Within GGA-PBEsol, a Co2Ge3(010) slab (C2/c, no. 15) (9.9 Å film) is found to have an E_vac − EF of 4.54 eV.

Experiment gives PbZrO3 (Pbam) a = 4.15 Å (perovskite pseudocell, c/a 0.988, on the paper's own axes). orthorhombic PbZrO3 was studied in HSE, where its unit-cell parameter a equals 5.917 Å, its lattice parameter b equals 11.79 Å and its c-axis lattice parameter equals 8.211 Å.

Sc10Sb3As5Se2 (Pm) was studied in HISS, where its electronic DOS in a window of about ±0.4 eV centered on the Fermi energy equals 0.208 states/eV per atom and its excess enthalpy over a mechanical mixture of I4/m Sc5Sb4Se and I4/m Sc5As4Se equals 27.88 meV atom⁻¹.

Within r2SCAN+rVV10, neutral interstitial K (K_i) in KCr5S8 (C2/m, no. 12) (28-atom cell, from the pure elements) (remark: not the ground state; doubtful: it includes the strain energy of another functional's geometry) is found to have an E_form of 0.27 eV.

Within r²SCAN, a Sb substitutional on Nb (SbNb) (site 3 of 3) in Ti2Nb4N3 (Cm, no. 8) (1 in 12) is found to have a substitution energy of 3.65 eV.

Within optPBE-vdW, a Nb3Ru(100) slab (Immm, no. 71) (9.6 Å film) is found to have an electronic DOS in a window of about ±0.2 eV centered on the Fermi energy of 1.035 states/eV per atom.

Within GGA-PBEsol, a PdCu3(100) slab (I4/mmm, no. 139) (9.2 Å film) is found to have an electronic DOS in a window of about ±0.2 eV centered on the Fermi energy of 0.303 states/eV per atom.

Within GGA-PBEsol, a Mg substitutional on Cd (MgCd) (3-fold site) in NaCd4As3 (R-3m, no. 166) (1 in 16) is found to have an electronic DOS in a window of about ±0.4 eV centered on the Fermi energy of 0.081 states/eV per atom.

Within r²SCAN, a (001) surface slab of SrPd5Bi2 (about 12 Å thick (on the ordered crystal's own axes), with As for the outermost Bi) is found to have an E_vac − EF of 4.82 eV.

Within DFT-LDA, the (100) surface of SrMgSi (Pnma) (7.7 Å film) (remark: doubtful: it includes the strain energy of another functional's geometry) is found to have a γ_surf of 1.12 J/m^2.

Within HSE, the (10-10) surface of Ta2Mn3Si (P63/mmc) (8.3 Å film) (remark: doubtful: the cells may be in different spin or electronic states, so their differences needn't come from the stated change) is found to have a net spin moment of 1.08 μB/atom.

A neutral O vacancy (site 4 of 6) in MgZnO2 (P3m1) (36-atom cell) was studied in r²SCAN, where its mean radial shift ⟨Δr⟩ of the defect's first neighbours (negative if inward) equals -0.091 Å and its greatest distance moved by any host atom equals 0.326 Å.

The (100) surface of Au2AgIn (I-4m2) (10.2 Å film) was studied in LDA (VWN) (remark: doubtful), where its electronic DOS in a window of about ±0.2 eV centered on the Fermi energy equals 0.304 states/eV per atom.

irarsite (IrAsS) (P2_13, no. 198) was studied in HSE, where its polycrystalline longitudinal elastic wave velocity vl equals 5.942 km/s, its aggregate shear-wave velocity VS equals 3.538 km/s and its Debye temperature ΘD from the average sound velocity equals 461.8 K.

Within HSE, Ta2Pd18InGa3 (I4/mmm, no. 139) is found to have an electronic DOS in a window of about ±0.4 eV centered on the Fermi energy of 0.241 states/eV per atom.

Within HSE, an Al substitutional on Zn (AlZn) in Zr3IrRhAuZn3 (P3, no. 143) (1 in 9) is found to have an electronic DOS in a window of about ±0.4 eV centered on the Fermi energy of 0.475 states/eV per atom.

Within SevenNet-l3i5 (machine-learned potential), CuNi5In2 (Amm2, no. 38) is found to have a bulk modulus K of 140 GPa.

Within vdW-DF-C09, a Cl substitutional on S (ClS) (next to 1 Cr and 2 In) in a sheet of InCrS3 (1 in 12) (remark: doubtful) is found to have an ionization energy of 5.20 eV.

A 2D sheet of TiSn4S9Se (Cm, no. 8) (1 layer) was studied in r2SCAN+rVV10, where its ionization energy equals 6.42 eV.

Within DFT-LDA, a CoPt2Cu2(10-11) slab (R-3m, no. 166) (9.2 Å film) (remark: doubtful: it includes the strain energy of another functional's geometry) is found to have a γ_surf of 2.60 J/m^2.

Within HSE12s, a CsYSnCl6(11-20) slab (P312, no. 149) (7.2 Å film) is found to have an ionization energy of 7.36 eV.

A Zr substitutional on vanadium (Zr_V) in Cr3Si-type V3Ni (1 in 24) was studied in GGA-PBEsol, where its electronic DOS in a window of about ±0.4 eV centered on the Fermi energy equals 1.275 states/eV per atom.

MnCo2Sn (P4/mmm, no. 123) was studied in PBEsol+DMFT, where its largest local d moment surviving at long times in the paramagnet equals 3.599 Bohr magnetons and its largest instantaneous d-shell magnetic moment equals 3.739 Bohr magnetons.

A Nb substitutional on Ta (NbTa) in TaSn3SSe7 (P3m1, no. 156) (1 in 4) was studied in HSE06+D3(BJ), where its electronic DOS in a window of about ±0.4 eV centered on the Fermi energy equals 0.145 states/eV per atom.

Fe2PtNi (R-3m, no. 166) was studied in EAM (force field), where its bulk modulus K equals 159 GPa.

A neutral vacancy on the N sublattice (VN) in PbC2N2S2 (C2/c, no. 15) (28-atom cell) was studied in HSE, where its mean radial shift ⟨Δr⟩ of the defect's first neighbours (negative if inward) equals -1.041 Å and its greatest distance moved by any host atom equals 1.128 Å.

Within r²SCAN, MnFe5Ni4 (Pmmm, no. 47) (remark: doubtful) is found to have an arithmetic mean of the Voigt and Reuss shear moduli of 56.46 GPa, an E_Hill of 152.8 GPa, a Voigt-Reuss-Hill Poisson ratio ν_VRH of 0.353, a polycrystalline longitudinal elastic wave velocity vl of 5.519 km/s, an aggregate shear-wave velocity VS of 2.630 km/s and a Debye temperature ΘD from the average sound velocity of 389.4 K.

The (100) surface of W2Mo8Cr (C2/m) (7.6 Å film) was studied in MS1 (remark: doubtful: it includes the strain energy of another functional's geometry), where its γ_surf equals 3.75 J/m^2.

Within vdW-DF3-opt1, K2SrZn2S4 (C2/m, no. 12) (remark: doubtful: it includes the strain energy of another functional's geometry) is found to have an enthalpy of formation of -1.37 eV atom⁻¹.

A Zn substitutional on Ni (ZnNi) (site 3 of 5) in Ni12Sn3Bi (P4/mmm, no. 123) (8.33% Zn) was studied in r²SCAN (remark: doubtful), where its c-axis lattice parameter equals 14.72 Å.

Within r2SCAN+rVV10, a 2D sheet of alpha-RuI3 (R-3, no. 148) (2 layers) is found to have an average nearest-neighbour interatomic distance of 2.662 Å, a geometric thickness (center to center of the outermost atoms) of 9.149 Å and a mean interlayer distance of 6.104 Å.

A neutral vacancy on the Ta sublattice (VTa) in GaTaO4 (Pnc2, no. 30) (24-atom cell, from the pure elements) was studied in r²SCAN, where its E_form equals 18.03 eV.